First-principles data

r2SCAN-D4//ωB97X-D3(BJ) predicts that the reaction YH<sub>2</sub>(NH<sub>2</sub>)(g) + e⁻ → YH<sub>2</sub>⁻(g) + NH<sub>2</sub>(g) (remark: not checked against measurements) has an E<sub>th</sub> (thermochemical, 0 K) of 3.30 eV. ωB97M-V//ωB97X-D3(BJ) gives the gas-phase dissociative ionization e⁻ + InHEt → InH⁺ + C2H5 + 2 e⁻ (remark: not checked against measurements) an E<sub>th</sub> (thermochemical, 0 K) of 8.94 eV. ωB97M-V//ωB97X-D3(BJ) predicts that the gas-phase dissociative ionization e⁻ + TMCTS → C3H13O4Si4 (SMILES C[SiH]1O[SiH]O[SiH](C)O[SiH](C)O1) + CH3⁺ + 2 e⁻ (parent molecule: 2,4,6,8-tetramethylcyclotetrasiloxane) (remark: not checked against measurements) has an E<sub>th</sub> (thermochemical, 0 K) of 13.87 eV. B2GP-PLYP-D3(BJ)//ωB97X-D3(BJ) gives the gas-phase dissociative ionization e⁻ + Hf(MeCp)2(OMe) → Hf(MeCp)2 + OCH3⁺ (rearranged) + 2 e⁻ (remark: not checked against measurements; a ground state's spin is unsure) an E<sub>th</sub> (thermochemical, 0 K) of 12.38 eV. B2GP-PLYP-D3(BJ)//ωB97X-D3(BJ) gives the NH<sub>3</sub>⁺ + SnF<sub>4</sub> + 2e⁻ fragmentation channel of gas-phase SnF<sub>4</sub>(NH<sub>3</sub>) under electron impact (remark: not checked against measurements) an E<sub>th</sub> (thermochemical, 0 K) of 11.23 eV. r2SCAN-D4//ωB97X-D3(BJ) predicts that the dissociative (e,2e) reaction of gas-phase HfCl<sub>2</sub>Br<sub>2</sub> leading to neutral HfClBr<sub>2</sub> and the Cl⁺ ion (remark: not checked against measurements) has an E<sub>th</sub> (thermochemical, 0 K) of 18.27 eV. r2SCAN-D4//ωB97X-D3(BJ) predicts that the gas-phase dissociative ionization e⁻ + GaMe2(OMe) → GaMe2⁺ + OCH3 + 2 e⁻ (remark: not checked against measurements) has an E<sub>th</sub> (thermochemical, 0 K) of 9.86 eV. r2SCAN-D4//ωB97X-D3(BJ) gives the gas-phase ion-pair formation e⁻ + Ga(SiMe3)Cl2 → GaCl2⁻ + SiMe3⁺ + e⁻ (remark: not checked against measurements) an E<sub>th</sub> (thermochemical, 0 K) of 6.32 eV. PBE0-D3(BJ)//ωB97X-D3(BJ) predicts that the gas-phase dissociative ionization e⁻ + BMe(NMe2) → BMe + NMe2⁺ + 2 e⁻ (remark: not checked against measurements; a ground state's spin is unsure; the ion is taken intact, though it has a lower isomer) has an E<sub>th</sub> (thermochemical, 0 K) of 13.02 eV. PBE0-D3(BJ)//ωB97X-D3(BJ) gives the OH⁺ + MoO + 2e⁻ fragmentation channel of gas-phase MoO(OH) under electron impact (remark: not checked against measurements) an E<sub>th</sub> (thermochemical, 0 K) of 17.78 eV. CCSD(T)//ωB97X-D3(BJ) gives the gas-phase dissociative electron attachment e⁻ + CaBr2 → CaBr⁻ + Br (remark: not checked against measurements) an E<sub>th</sub> (thermochemical, 0 K) of 3.02 eV. CCSD(T)//ωB97X-D3(BJ) gives the gas-phase dissociative electron attachment e⁻ + PO2H → PO2 + H⁻ (remark: not checked against measurements) an E<sub>th</sub> (thermochemical, 0 K) of 2.72 eV. ωB97M-V//ωB97X-D3(BJ) predicts that the dissociative attachment process e + MoO<sub>2</sub>Cl(NH<sub>2</sub>) → Cl⁻ + MoO<sub>2</sub>(NH<sub>2</sub>) in the gas phase (remark: not checked against measurements) has an E<sub>th</sub> (thermochemical, 0 K) of 0.61 eV. PBE0-D3(BJ)//ωB97X-D3(BJ) predicts that the gas-phase ion-pair formation e⁻ + Si(O)Me2 → Si(O)Me⁻ + CH3⁺ + e⁻ (remark: not checked against measurements) has an E<sub>th</sub> (thermochemical, 0 K) of 11.77 eV. r2SCAN-D4//ωB97X-D3(BJ) gives the gas-phase dissociative ionization e⁻ + HfOCl2 → HfCl2⁺ + O + 2 e⁻ (remark: not checked against measurements) an E<sub>th</sub> (thermochemical, 0 K) of 14.80 eV. ωB97M-V//ωB97X-D3(BJ) predicts that the gas-phase dissociative ionization e⁻ + CoCp(C2H4)2 → CoCp(C2H4) + C2H4⁺ + 2 e⁻ (remark: not checked against measurements; the double hybrid and the other functionals disagree) has an E<sub>th</sub> (thermochemical, 0 K) of 10.65 eV. B2GP-PLYP-D3(BJ)//ωB97X-D3(BJ) predicts that the gas-phase dissociative ionization e⁻ + MoO2Cl(NEt2) → MoOCl(NEt2)⁺ + O + 2 e⁻ (remark: not checked against measurements; spin-contaminated) has an E<sub>th</sub> (thermochemical, 0 K) of 14.17 eV. CCSD(T)//ωB97X-D3(BJ) gives the gas-phase dissociative ionization e⁻ + HfMeF3 → HfMeF2⁺ + F + 2 e⁻ (remark: not checked against measurements) an E<sub>th</sub> (thermochemical, 0 K) of 14.46 eV. ωB97M-V//ωB97X-D3(BJ) gives the gas-phase dissociative electron attachment e⁻ + AsOCl3 → AsCl3 + O⁻ (remark: not checked against measurements) an E<sub>th</sub> (thermochemical, 0 K) of 1.39 eV. B2GP-PLYP-D3(BJ)//ωB97X-D3(BJ) predicts that the gas-phase dissociative electron attachment e⁻ + SiH3(OH) → SiH3 + OH⁻ (remark: not checked against measurements) has an E<sub>th</sub> (thermochemical, 0 K) of 3.46 eV. PBE0-D3(BJ)//ωB97X-D3(BJ) gives the gas-phase dissociative ionization e⁻ + MnMe → Mn + CH3⁺ + 2 e⁻ (remark: not checked against measurements; a ground state's spin is unsure) an E<sub>th</sub> (thermochemical, 0 K) of 11.53 eV. CCSD(T)//ωB97X-D3(BJ) predicts that dissociative electron attachment to gas-phase RuF2Cl yielding Cl⁻ and RuF2 (remark: not checked against measurements) has an E<sub>th</sub> (thermochemical, 0 K) of -1.18 eV. r2SCAN-D4//ωB97X-D3(BJ) gives the F⁻ + HfFCl<sub>2</sub>⁺ ion-pair channel of gas-phase HfF<sub>2</sub>Cl<sub>2</sub> under electron impact (remark: not checked against measurements) an E<sub>th</sub> (thermochemical, 0 K) of 11.46 eV. r2SCAN-D4//ωB97X-D3(BJ) gives the gas-phase dissociative ionization e⁻ + WOBr2 → WOBr⁺ + Br + 2 e⁻ (remark: not checked against measurements; a ground state's spin is unsure) an E<sub>th</sub> (thermochemical, 0 K) of 12.47 eV. B2GP-PLYP-D3(BJ)//ωB97X-D3(BJ) gives the gas-phase dissociative ionization e⁻ + TiCl3(NEtMe) → TiCl2(NEtMe)⁺ (rearranged) + Cl + 2 e⁻ (remark: not checked against measurements) an E<sub>th</sub> (thermochemical, 0 K) of 11.46 eV. r2SCAN-D4//ωB97X-D3(BJ) predicts that the reaction LaCl(g) + e⁻ → La⁺(g) + Cl⁻(g) + e⁻ (remark: not checked against measurements; a ground state's spin is unsure; an atom's spin-orbit lowering may be too small) has an E<sub>th</sub> (thermochemical, 0 K) of 7.07 eV. r2SCAN-D4//ωB97X-D3(BJ) predicts that the gas-phase dissociative electron attachment e⁻ + Si(allyl)F3 → Si(allyl)F2 + F⁻ (remark: not checked against measurements) has an E<sub>th</sub> (thermochemical, 0 K) of 3.26 eV. B2GP-PLYP-D3(BJ)//ωB97X-D3(BJ) predicts that the gas-phase dissociative electron attachment e⁻ + SnH(vinyl) → SnH⁻ + C2H3 (remark: not checked against measurements) has an E<sub>th</sub> (thermochemical, 0 K) of 1.69 eV. r2SCAN-D4//ωB97X-D3(BJ) gives the gas-phase dissociative ionization e⁻ + Sb(SiMe3)3 → Sb(SiMe3)2 + SiMe3⁺ + 2 e⁻ (remark: not checked against measurements) an E<sub>th</sub> (thermochemical, 0 K) of 8.85 eV. CCSD(T)//ωB97X-D3(BJ) gives the dissociative attachment process e + WO<sub>2</sub>F → O⁻ + WOF in the gas phase (remark: not checked against measurements; some of this molecule's thresholds have a large triples correction) an E<sub>th</sub> (thermochemical, 0 K) of 5.74 eV. PBE0-D3(BJ)//ωB97X-D3(BJ) predicts that the gas-phase dissociative electron attachment e⁻ + Mo(NtBu)2(NH2) → Mo(NtBu)(NH2)⁻ + NtBu (remark: not checked against measurements) has an E<sub>th</sub> (thermochemical, 0 K) of 3.99 eV. PBE0-D3(BJ)//ωB97X-D3(BJ) predicts that the CO⁺ + HfF<sub>4</sub> + 2e⁻ fragmentation channel of gas-phase HfF<sub>4</sub>(CO) under electron impact (remark: not checked against measurements) has an E<sub>th</sub> (thermochemical, 0 K) of 14.27 eV.